DFT results

GGA-PBEsol predicts that the band of the Ge-Cl stretch of Cl bonded to Ge (one mode per cell) at the reacting site after the step SiH3Cl(g) → SiH3* + Cl* (at the two atoms of one dimer (bare Ge and bare Ge)) on (001) face of silicon (2×1 structure, rest of the surface covered with H) (slab model with a cell area of 2.4 nm²) (remark: not checked against measurements; the product may have lower forms) has an infrared intensity (per cell, field normal to the surface) of 12 km/mol.

rev-vdW-DF2 gives the band of the antisymmetric N-H stretch of weakly hydrogen-bonded NH2 bonded to Si (3 modes per cell) at the reacting site before the step N-H* + Hf(OMe)4 → N-Hf(OMe)3* + MeOH on β-Si3N4(0001) with 6.0 NH2 and 6.0 NH per nm² (1.5 nm² cell) (remark: not checked against measurements) an infrared intensity (per cell, field normal to the surface) of 11 km/mol.